DFT results

Calculations on AlMnIr2 (space group P4/mmm) with r²SCAN yield a states at the Fermi level per eV per atom of its element (Ir 5d) of 0.53, a states at the Fermi level per eV per atom of its element (Mn 3d) of 0.34 and a states at the Fermi level per eV per atom of its element (Al 3p) of 0.10.
With r²SCAN, we obtain for Au5Ba2Ge (space group Imm2) a states at the Fermi level per eV per atom of its element (Ba 5d) of 0.37, a states at the Fermi level per eV per atom of its element (Au 5d) of 0.060, a states at the Fermi level per eV per atom of its element (Ge 4s) of 0.069 and a states at the Fermi level per eV per atom of its element (Ge 4p) of 0.47.
Calculations on IrMgB (space group P-6m2) with r²SCAN yield a states at the Fermi level per eV per atom of its element (Ir 5d) of 0.26 and a states at the Fermi level per eV per atom of its element (B 2p) of 0.20.
Calculations on Y6PtIn2 (space group P-62m) with r²SCAN yield a states at the Fermi level per eV per atom of its element (Y 4d) of 0.73, a states at the Fermi level per eV per atom of its element (Pt 5d) of 0.12, a states at the Fermi level per eV per atom of its element (In 5s) of 0.018 and a states at the Fermi level per eV per atom of its element (In 5p) of 0.37.
With r²SCAN, we obtain for Pt2GdSi2 (space group P4/nmm) a states at the Fermi level per eV per atom of its element (Gd 5d) of 0.61, a states at the Fermi level per eV per atom of its element (Gd 4f) of 0.046, a states at the Fermi level per eV per atom of its element (Pt 5d) of 0.32 and a states at the Fermi level per eV per atom of its element (Si 3p) of 0.32.
With r²SCAN, we obtain for Ir2NiSc (space group P4/mmm) a states at the Fermi level per eV per atom of its element (Sc 3d) of 0.40, a states at the Fermi level per eV per atom of its element (Ni 3d) of 0.57 and a states at the Fermi level per eV per atom of its element (Ir 5d) of 0.75.
With r²SCAN, we obtain for Ce5AgSn3 (space group P63/mcm) a states at the Fermi level per eV per atom of its element (Ce 5d) of 0.34, a states at the Fermi level per eV per atom of its element (Ce 4f) of 0.81, a states at the Fermi level per eV per atom of its element (Ag 4d) of 0.014, a states at the Fermi level per eV per atom of its element (Sn 5s) of 0.003 and a states at the Fermi level per eV per atom of its element (Sn 5p) of 0.14.
Calculations on Mn6GaGe (space group P-6m2) with r²SCAN yield a states at the Fermi level per eV per atom of its element (Mn 3d) of 0.68, a states at the Fermi level per eV per atom of its element (Ga 4s) of 0.019, a states at the Fermi level per eV per atom of its element (Ga 4p) of 0.25, a states at the Fermi level per eV per atom of its element (Ge 4s) of 0.024 and a states at the Fermi level per eV per atom of its element (Ge 4p) of 0.20.
With r²SCAN, we obtain for Al2NiZr (space group Pnma) a states at the Fermi level per eV per atom of its element (Zr 4d) of 0.60, a states at the Fermi level per eV per atom of its element (Ni 3d) of 0.26 and a states at the Fermi level per eV per atom of its element (Al 3p) of 0.13.
Calculations on Zn4Cu4Pd (space group I4/mmm) with r²SCAN yield a states at the Fermi level per eV per atom of its element (Pd 4d) of 0.19, a states at the Fermi level per eV per atom of its element (Cu 3d) of 0.093 and a states at the Fermi level per eV per atom of its element (Zn 3d) of 0.007.
With r2SCAN+rVV10, we obtain for Bi3AuPd4Ba2 (space group P-4m2) a states at the Fermi level per eV per atom of its element (Ba 5d) of 0.44, a states at the Fermi level per eV per atom of its element (Pd 4d) of 0.33, a states at the Fermi level per eV per atom of its element (Au 5d) of 0.088, a states at the Fermi level per eV per atom of its element (Bi 6s) of 0.035 and a states at the Fermi level per eV per atom of its element (Bi 6p) of 0.62.
Calculations on InNi5As (space group P4/mmm) with r²SCAN yield a states at the Fermi level per eV per atom of its element (Ni 3d) of 0.18, a states at the Fermi level per eV per atom of its element (In 5s) of 0.033, a states at the Fermi level per eV per atom of its element (In 5p) of 0.10, a states at the Fermi level per eV per atom of its element (As 4s) of 0.014 and a states at the Fermi level per eV per atom of its element (As 4p) of 0.11.
Calculations on Hf2NaTe4 (space group P2/m) with r2SCAN+rVV10 yield a states at the Fermi level per eV per atom of its element (Hf 5d) of 0.95, a states at the Fermi level per eV per atom of its element (Te 5s) of 0.005 and a states at the Fermi level per eV per atom of its element (Te 5p) of 0.097.
With r²SCAN, we obtain for NbZrSc2N4 (space group P2/m) a states at the Fermi level per eV per atom of its element (Sc 3d) of 0.25, a states at the Fermi level per eV per atom of its element (Zr 4d) of 0.46, a states at the Fermi level per eV per atom of its element (Nb 4d) of 1.15 and a states at the Fermi level per eV per atom of its element (N 2p) of 0.12.
Calculations on titanium monosilicide (TiSi) (space group Cmcm) with r²SCAN yield a states at the Fermi level per eV per atom of its element (Ti 3d) of 0.53 and a states at the Fermi level per eV per atom of its element (Si 3p) of 0.047.
Calculations on CuFr2O2 (space group I4/mmm) with r2SCAN+rVV10 yield a states at the Fermi level per eV per atom of its element (Cu 3d) of 1.15 and a states at the Fermi level per eV per atom of its element (O 2p) of 1.00.